Calculated properties

Crystal & Symmetry & Case & Functional & Calculated band gap [eV] \\
\hline
orthorhombic disodium disulfide & #64 & strained +0.75% in shear between [100] and [010] & PBE0 & 3.67 \\
trigonal In$_{5}$Ga$_{3}$Te$_{4}$Se$_{4}$ & #156 & under biaxial strain of -1.5% in the (0001) plane, other dimensions fixed & HSE06+D3 & 0.90 \\